Simulation summary

| formula | case | functional | remark | result |
|---|---|---|---|---|
| an In vacancy near the interface of HfO2 on In-terminated InAs(001) | 6.7 Å into the InAs from interface 2, the lower cation-terminated (001) face of InAs against HfO2, at a site bonded to 4 As | HSE | one site in one model; the defect moves or rebonds away from this site; this method missed its lab check | E_t − E_v (+3/+1), InAs 0.12 eV; conduction band minimum of InAs minus the (+3/+1) charge transition level 0.12 eV; E_t − E_v (+3/+1), a-HfO₂ 2.20 eV; E_c − E(+3/+1), amorphous HfO₂ 3.35 eV |
| near-interfacial As vacancy in the Al₂O₃/InAs(001) heterostructure (In-terminated substrate) | 5.1 Å into the InAs from interface 1, the upper cation-terminated (001) face of InAs against Al₂O₃, site bonded to 4 In | HSE | one site in one model; one charge is only metastable; the defect moves or rebonds away from this site; this method missed its lab check | E_t − E_v (-1/-3), InAs 1.08 eV; conduction band minimum of InAs minus the (-1/-3) charge transition level -0.84 eV; E_t − E_v (-1/-3), a-Al₂O₃ 3.44 eV; E_c − E(-1/-3), amorphous Al₂O₃ 2.00 eV; E_t − E_v (-2/-3), InAs 1.06 eV; conduction band minimum of InAs minus the (-2/-3) charge transition level -0.81 eV |